Calculated properties

When plasma-free ALD of Ru metal on Ru(10-11) with bis(cyclopentadienyl)ruthenium(II) and N2H4 (doses: 10 Pa for 2 s then 100 Pa for 10 s, with 5 s purges) is calculated with a mean-field microkinetic model on RPBE//rev-vdW-DF2 (worse than guessing on published processes) (remark: this model missed its lab check; the model has no sink for the precursor's carbon, so any that stays limits growth; no growth of Ru; that may be false, as this functional puts deposition too far uphill), the net Ru deposition per ALD cycle at 100 °C is 0.00 atoms/nm², the net Ru deposition per ALD cycle at 200 °C is 0.00 atoms/nm², the net Ru deposition per ALD cycle at 300 °C is 0.00 atoms/nm² and the net Ru deposition per ALD cycle at 400 °C is 0.00 atoms/nm².